{"compound": "KIrCl4", "space_group": "C2/c", "method": "HSE06 hybrid DFT", "calculated band gap [eV]": 3.57}
{"compound": "NiCo3As3S5", "space_group": "R3", "method": "HSE06 hybrid DFT", "calculated band gap [eV]": 0.00}
{"compound": "Cs2LiLaAt6", "space_group": "Fm-3m", "method": "HSE06 hybrid DFT", "calculated band gap [eV]": 3.58}
{"compound": "CeThS4", "space_group": "P4/mmm", "method": "HSE06 hybrid DFT", "calculated band gap [eV]": 1.61}
{"compound": "Ba6As3P", "space_group": "P21/c", "method": "r2SCAN+rVV10", "calculated band gap [eV]": 0.96}
{"compound": "CsLiHgF4", "space_group": "P21/m", "method": "r2SCAN meta-GGA", "calculated band gap [eV]": 3.21}
{"compound": "CrTa2SeS5", "space_group": "Cm", "method": "HSE06 hybrid DFT", "calculated band gap [eV]": 0.00}
{"compound": "Tl4SrU3O12", "space_group": "Im-3m", "method": "HSE06 hybrid DFT", "calculated band gap [eV]": 3.26}
{"compound": "SrCaLaBiO6", "space_group": "P-4n2", "method": "HSE06 hybrid DFT", "calculated band gap [eV]": 4.07}
{"compound": "La3In2Ga2", "space_group": "C2/m", "method": "r2SCAN meta-GGA", "calculated band gap [eV]": 0.00}
{"compound": "Cr3Ga", "space_group": "Pm-3n", "method": "HSE06 hybrid DFT", "calculated band gap [eV]": 0.00}
{"compound": "CsKGa2Cl8", "space_group": "R-3", "method": "HSE06 hybrid DFT", "calculated band gap [eV]": 6.23}
{"compound": "MgCo6AsP3", "space_group": "P-6m2", "method": "r2SCAN meta-GGA", "calculated band gap [eV]": 0.00}
{"compound": "K4HgNp3O12", "space_group": "Im-3m", "method": "HSE06 hybrid DFT", "calculated band gap [eV]": 2.68}
{"compound": "CsRb3Na8", "space_group": "P3m1", "method": "r2SCAN meta-GGA", "calculated band gap [eV]": 0.00}
{"compound": "La6Mg2CoN", "space_group": "I4/m", "method": "r2SCAN meta-GGA", "calculated band gap [eV]": 0.00}
{"compound": "K2ScUSe4", "space_group": "P2/m", "method": "HSE06 hybrid DFT", "calculated band gap [eV]": 0.69}
{"compound": "Rb3NaIrO6", "space_group": "R-3c", "method": "HSE06 hybrid DFT", "calculated band gap [eV]": 1.30}
{"compound": "GdHoCu2O2Se2", "space_group": "P4mm", "method": "HSE06 hybrid DFT", "remark": "4f levels left out", "calculated band gap [eV]": 2.39}
{"compound": "C16H10CdN6S2", "space_group": "P-1", "method": "HSE06 hybrid DFT", "calculated band gap [eV]": 3.24}
{"compound": "VCoGe", "space_group": "Pnma", "method": "HSE06 hybrid DFT", "calculated band gap [eV]": 0.38}
{"compound": "Li2NpSbTe4", "space_group": "P2/m", "method": "HSE06 hybrid DFT", "calculated band gap [eV]": 1.16}
{"compound": "K3AlF6", "space_group": "Fm-3m", "method": "HSE06 hybrid DFT", "calculated band gap [eV]": 8.71}
{"compound": "ordered Cs0.5K0.5Au", "space_group": "Amm2", "method": "r2SCAN meta-GGA", "calculated band gap [eV]": 0.32}